compound & case & functional & remark & desorption energy of both gaseous products [eV] \\
\hline
hydroxylated tetragonal SrTiO3(001) with SrO termination (OH bridging two Sr: 3.3 nm⁻², lattice OH: 3.3 nm⁻²) & etch step *Ti + *OH + HF(g) + NH3(g) → *Ti-F + H2O(g) + NH3(g) (HF turning OH into H2O, with NH3 as the proton's relay, with its F going to Ti), 1.21 nm² surface cell & HSE06-D3(BJ)//r2SCAN+rVV10 & not checked against measurements; a better way to the gas may need less; the surface is metastable, as it has a lower form & 1.43 \\
OH-covered m-HfO2(001) with 7.6 nm⁻² bridge-bonded OH & etch step *Hf + *OH + HF(g) + NH3(g) → *Hf-F + H2O(g) + NH3(g) (HF turning OH into H2O, with NH3 as the proton's relay), 1.06 nm² surface cell & HSE06-D3(BJ)//r2SCAN+rVV10 & not checked against measurements; a better way to the gas may need less; the product is barely a minimum & 2.02 \\
(10-10)-oriented β-Si3N4 covered by NH2 and NH species at respective areal densities of 4.5 and 4.5 per nm² & etch step (*N)3Si(NH2) + HF(g) + H2O(g) → (*N)3SiF + H2O(g) + NH3(g) (HF replacing NH2, with H2O as the proton's relay), 1.32 nm² surface cell & r2SCAN+rVV10 & not checked against measurements; a better way to the gas may need less & 1.08 \\